{"compound": "Hf2IrOs", "space_group": "Fm-3m, No. 225", "method": "r2SCAN+rVV10", "volume [Å³/atom]": 17}
{"compound": "Fe3Hf", "space_group": "P63/mmc, No. 194", "method": "DFT (r2SCAN)", "volume [Å³/atom]": 14}
{"compound": "Cl4SbTl", "space_group": "P21/c, No. 14", "method": "r2SCAN+rVV10", "volume [Å³/atom]": 28}
{"compound": "Ag9Al2Ca", "space_group": "I41/amd, No. 141", "method": "DFT (r2SCAN)", "volume [Å³/atom]": 19}